Within B3LYP-D4/C-PCM with no outer waters, aqueous [Y(C2H4NO2)(OH)(H2O)5]⁺ (dodecahedral, singlet, ligand bound by 1 amine N and 1 carboxyl O; ligand, in any protonation state: glycinate) is found to have a bond length from Y to the ligand's carboxyl O of 2.317 Å, a bond length from Y to the ligand's amine N of 2.519 Å, a bond length from Y to hydroxide of 2.178 Å, a shortest bond length from Y to water of 2.450 Å and a longest bond length from Y to water of 2.500 Å.